We ran transition-state theory on ωB97M-V//r²SCAN+rVV10 on the reaction O-H* + Hf(NEtMe)4 → O-Hf(NEtMe)3* + HNEtMe (Hf(NEtMe)4 = tetrakis(ethylmethylamido)hafnium) at a full inhibitor layer of bis(dimethylamino)dimethylsilane (bound by SiMe2(NMe2)2 + H* → SiC4H12N* + C2H7N; 1.7 per nm²) on amorphous HfO₂ surface bearing 6.7 OH groups per nm² (10 Pa gas pressure, 1.19 nm² cell) (remark: not checked against measurements; a surface atom is drawn up, over an unknown barrier; an unconfirmed saddle; one patch of a glass that a learned potential made; with estimated vibrations) and found that its log10 of the surface reaction rate constant relative to the adsorbed state, k in s⁻¹, T = 250 °C is -5.7, its log10 of the backward rate constant (s⁻¹) at 250 °C is 2.1 and its log10 of the reaction probability at 250 °C is -15.9.
We ran transition-state theory on HSE06-D3(BJ)//r²SCAN+rVV10 on the reaction C8H18O3P* + H2O → OctPO3H2 + OH* at a full inhibitor layer of octylphosphonic acid (bound by OctPO3H2 + OH* → PC8H18O3* + H2O; 4.1 per nm²) on amorphous SiO₂ surface bearing 4.1 OH groups per nm² (10 Pa gas pressure, 1.45 nm² cell) (remark: r2SCAN+rVV10 missed its lab check on layers' densities and losses; one patch of a glass that a learned potential made; the reference surface relaxed to a lower form; the slab has a lower form) and found that its Ea for desorption of the gaseous product (Arrhenius, 250 °C) is 1.35 eV and its decadic logarithm of the rate constant for release of the gaseous product from the surface in s⁻¹ at 250 °C is 9.3.
We ran transition-state theory on r²SCAN+rVV10 on the reaction Mo(NtBu)2(NMe2)* + H2 → MoH(NtBu)2* + HNMe2 on amorphous MoO3 with 4.1 OH per nm² (a model of molybdenum's native oxide), carrying the product of O-H* + Mo(NtBu)2(NMe2)2 → O-Mo(NtBu)2(NMe2)* + HNMe2 (1.46 nm² cell, gas at 10 Pa) (remark: not checked against measurements; from a constrained structure, not a true saddle; one patch of a glass that a learned potential made; with estimated vibrations) and found that its log10 of the net rate per site in s⁻¹ at 150 °C, for this reaction in the absence of competing ones is -7.6, its log10 of the net rate per site in s⁻¹ at 250 °C, for this reaction in the absence of competing ones is -5.4, its log10 of the net rate per site in s⁻¹ at 350 °C, for this reaction in the absence of competing ones is -3.9 and its log10 of the net rate per site in s⁻¹ at 450 °C, for this reaction in the absence of competing ones is -2.8.
When the reaction MoO2(acac)2 → C10H13MoO6* + H* (by C-H scission; MoO2(acac)2 = bis(acetylacetonato)dioxomolybdenum) on clean (0001) surface of ruthenium (10 Pa gas pressure, 1.57 nm² cell) is calculated with transition-state theory on optB88-vdW//r²SCAN+rVV10 (remark: r2SCAN+rVV10 missed its lab check on sticking probabilities; a bond of the adsorbed molecule is much longer than in the gas; a structure isn't fully relaxed), the log10 of the net rate per site in s⁻¹ at 150 °C, for this reaction in the absence of competing ones is 4.2, the log10 of the net rate per site in s⁻¹ at 250 °C, for this reaction in the absence of competing ones is 4.1, the log10 of the net rate per site in s⁻¹ at 350 °C, for this reaction in the absence of competing ones is 4.1 and the log10 of the net rate per site in s⁻¹ at 450 °C, for this reaction in the absence of competing ones is 4.0.
We ran transition-state theory on optB88-vdW//r²SCAN+rVV10 on the reaction [C7H7N]H* + Ru(EtCp)2 → [C7H7N]Ru(EtCp)* + EtCpH (Ru(EtCp)2 = bis(ethylcyclopentadienyl)ruthenium) at a full inhibitor layer of p-toluidine (bound by toluidine → C7H8N* + ½ H2; 4.0 per nm²), less one molecule per cell, on clean (111) surface of copper (10 Pa gas pressure, 1.48 nm² cell) (remark: not checked against measurements; a lower path may exist; a spectator ligand has slipped on or left its metal; with estimated vibrations) and found that its log10 of the net rate per site in s⁻¹ at 150 °C, for this reaction in the absence of competing ones is -14.7, its log10 of the net rate per site in s⁻¹ at 250 °C, for this reaction in the absence of competing ones is -12.0 and its log10 of the net rate per site in s⁻¹ at 350 °C, for this reaction in the absence of competing ones is -10.1.
When (ethylcyclopentadienyl)(pyrrolyl)ruthenium adsorbed on a full inhibitor layer of butanethiol (bound by BuSH → C4H9S* + ½ H2; 5.6 per nm²), less one molecule per cell, on bare TiN(100) (1.78 nm² cell) is calculated with r²SCAN+rVV10 (remark: not checked against measurements; the reference layer relaxed to a lower form), the molecular ΔE_ads (negative for binding) is -0.56 eV.
When the reaction [C4H9S]* + TaCl5 → Cl* + [C4H9S]TaCl4 at a full inhibitor layer of butanethiol (bound by BuSH → C4H9S* + ½ H2; 6.1 per nm²), less one molecule per cell, on clean (110) surface of tungsten (10 Pa gas pressure, 1.48 nm² cell) is calculated with transition-state theory on r²SCAN+rVV10 (remark: not checked against measurements; from a constrained structure, not a true saddle; other bonds change too; the reference layer relaxed to a lower form; the top may be a constrained point on the way into the layer; with estimated vibrations), the log10 of the reaction probability at 400 °C is -7.1.
When MoO2Br2 adsorbed on a full inhibitor layer of acetic acid (bound by AcOH + OH* → C2H3O2* + H2O; 5.4 per nm²), less one molecule per cell, on amorphous Al₂O₃ surface bearing 7.2 OH groups per nm² (simulation cell cross-section 1.11 nm²) is calculated with optB88-vdW//r²SCAN+rVV10 (remark: not checked against measurements; one patch of a glass that a learned potential made; the reference layer relaxed to a lower form; the slab has a lower form), the molecular ΔE_ads (negative for binding) is -1.11 eV.